First-principles data

1. Mo3 Si1 [Pm-3n], Cr<sub>3</sub>Si structure, sheared on the (011) plane in the [100] direction, all other stresses zero: r2SCAN separation of the molybdenum–silicon neighbours most extended by the load when sheared to 0% strain 2.731 angstrom, separation of the molybdenum–silicon neighbours most extended by the load when sheared to 1.4% strain 2.742 angstrom, separation of the molybdenum–silicon neighbours most extended by the load when sheared to 3.5% strain 2.761 angstrom, separation of the molybdenum–silicon neighbours most extended by the load when sheared to 7% strain 2.793 angstrom, separation of the molybdenum–silicon neighbours most extended by the load when sheared to 10.5% strain 2.826 angstrom, separation of the molybdenum–silicon neighbours most extended by the load when sheared to 14% strain 2.861 angstrom